At the r2SCAN level, the hafnium-germanium pair (Hf_{Al}–Ge_{Al}) in AlN (energetically preferred configuration in each charge state) (remark: not checked against measurements) shows a lowest principal value of the force dipole tensor at defect charge q = -2, Fermi level at the top of the valence band (positive when it dilates the crystal) of 12.5 eV, a middle eigenvalue of the elastic dipole tensor, charge state -2, E_F at the valence band maximum (positive for lattice expansion) of 28.3 eV and a most positive principal value of the elastic dipole tensor for charge state -2, Fermi level pinned at the VBM (positive for an expansive defect) of 30.9 eV.
According to r2SCAN, the chromium-indium pair (Cr_{i}–In_{Si}) in Si (energetically preferred configuration in each charge state) has a lowest principal value of the force dipole tensor at defect charge q = +1, Fermi level at the top of the valence band (positive when it dilates the crystal) of 6.7 eV, a middle eigenvalue of the elastic dipole tensor, charge state +1, E_F at the valence band maximum (positive for lattice expansion) of 10.2 eV and a most positive principal value of the elastic dipole tensor for charge state +1, Fermi level pinned at the VBM (positive for an expansive defect) of 15.0 eV.
At the r2SCAN level, scandium replacing aluminum (Sc_{Al}) in α-Al2O3 (space group R-3c) (energetically preferred configuration in each charge state) (remark: the supercell may bias an open shell's anisotropy; not checked against measurements) shows a lowest principal value of the force dipole tensor at defect charge q = -1, Fermi level at the top of the valence band (positive when it dilates the crystal) of 5.6 eV, a middle eigenvalue of the elastic dipole tensor, charge state -1, E_F at the valence band maximum (positive for lattice expansion) of 22.9 eV and a most positive principal value of the elastic dipole tensor for charge state -1, Fermi level pinned at the VBM (positive for an expansive defect) of 22.9 eV.
At the DD-r2SCAN level, Ga on Sn's site next to Ta on Sn's site in rutile SnO2 (space group P42/mnm) (in its lowest form at each charge) (remark: the supercell may bias an open shell's anisotropy; not checked against measurements) shows a lowest principal value of the force dipole tensor at defect charge q = +1, Fermi level at the top of the valence band (positive when it dilates the crystal) of -14.3 eV, a middle eigenvalue of the elastic dipole tensor, charge state +1, E_F at the valence band maximum (positive for lattice expansion) of -9.9 eV and a most positive principal value of the elastic dipole tensor for charge state +1, Fermi level pinned at the VBM (positive for an expansive defect) of 1.5 eV.
At the r2SCAN level, the vacancy-magnesium pair (v_{C}–Mg_{Si}) in 4H-SiC (energetically preferred configuration in each charge state) (remark: not checked against measurements) shows a lowest principal value of the force dipole tensor at defect charge q = +1, Fermi level at the top of the valence band (positive when it dilates the crystal) of 2.1 eV, a middle eigenvalue of the elastic dipole tensor, charge state +1, E_F at the valence band maximum (positive for lattice expansion) of 5.8 eV and a most positive principal value of the elastic dipole tensor for charge state +1, Fermi level pinned at the VBM (positive for an expansive defect) of 10.2 eV.
According to r2SCAN, C on N's site next to C on Si's site in β-Si3N4 (space group P63/m) (in its lowest form at each charge) (remark: not checked against measurements) has a lowest principal value of the force dipole tensor at defect charge q = -1, Fermi level at the top of the valence band (positive when it dilates the crystal) of -11.0 eV, a middle eigenvalue of the elastic dipole tensor, charge state -1, E_F at the valence band maximum (positive for lattice expansion) of -3.1 eV and a most positive principal value of the elastic dipole tensor for charge state -1, Fermi level pinned at the VBM (positive for an expansive defect) of 6.6 eV.
At the HSE06 level, the yttrium-magnesium pair (Y_{Hf}–Mg_{Hf}) in monoclinic HfO2 (energetically preferred configuration in each charge state) (remark: the supercell may bias an open shell's anisotropy; not checked against measurements) shows a minimum principal component of the elastic dipole tensor for q = 0 (positive = expansive) of 3.9 eV, an intermediate principal elastic dipole component, charge 0 (sign convention: positive = expansive) of 6.6 eV and a P_1 in the 0 charge state (elastic dipole principal values ordered P_1 ≥ P_2 ≥ P_3, positive for dilatation of the crystal) of 14.1 eV.
According to HSE06, the hydrogen-calcium pair (H_{i}–Ca_{Ga}) in GaN (energetically preferred configuration in each charge state) (remark: not checked against measurements) has a minimum principal component of the elastic dipole tensor for q = 0 (positive = expansive) of 14.2 eV, an intermediate principal elastic dipole component, charge 0 (sign convention: positive = expansive) of 16.5 eV and a P_1 in the 0 charge state (elastic dipole principal values ordered P_1 ≥ P_2 ≥ P_3, positive for dilatation of the crystal) of 17.7 eV.